Simulation summary

| Compound | Symmetry | System | Functional | Result |
|---|---|---|---|---|
| Ca₂GeSe₃ | P3̄m1, trigonal | - | OFR2 | hole mass (harmonic mean over directions) 0.637 m_e |
| ordered Ca₂SnSe₃.₅S₀.₅ | Pm, monoclinic | - | HSE | volume 25.8 Å³ per atom |
| KAgF₆ | R3̄m, rhombohedral | at 1.5 GPa | r²SCAN | lattice constant a 7.436 Å; lattice constant c 7.036 Å; density 3.858 g/cm³; mean distance to the nearest neighbour 2.000 Å |
| ScHgZnAl | F4̄3m, cubic | on the lattice of ScAgZnAl | GGA-PBEsol | density of states within about 0.2 eV of the Fermi level 0.274 states/eV per atom; mean Fermi velocity 4.724 10⁵ m/s |
| YScAg | I4mm | - | SevenNet-l3i5 (machine-learned potential) | volume 24.6 Å³ per atom |
| RbKHgP | P6₃mc, hexagonal | - | HSE | formation energy -0.09 eV per atom |
| CaZnOS | P6₃mc, hexagonal | +1.5% uniaxial strain along [11-20] | LDA | energy relative to the unstrained cell 1.222 meV/atom; uniaxial stress, positive in tension 1.577 GPa |
| HfPt₄Se₉Te | P3m1, trigonal | +2.4% biaxial strain in the (0001) plane, other dimensions held | r2SCAN+rVV10+SOC | density of states within about 0.4 eV of the Fermi level 0.241 states/eV per atom; energy relative to the unstrained cell 15.70 meV/atom; mean in-plane stress, positive in tension 4.437 GPa |